{"compound": "reaction Ru(dmbd)* → Ru(CH3C(CH)C(CH2)CH3)* + H* on Al/Ru-terminated RuAl(110)", "system": "dmbd: 2,3-dimethylbutadiene", "method": "optB88-vdW//rev-vdW-DF2", "remark": "this method puts whole depositions too far uphill", "reaction energy relative to isolated adsorbed species, without coadsorbate interactions [eV]": -0.01}
{"compound": "Dy₂O₃ (dysprosium oxide)", "space_group": "Ia-3, no. 206", "system": "La-for-Dy substitution (La_Dy), on the 8a site with 6 O neighbours at a mean 2.28 Å", "method": "DD-RSH-CAM", "shortest La–O bond length, q = 0 [Å]": 2.37, "displacement of La from the lattice site in charge state 0 [Å]": 0.00}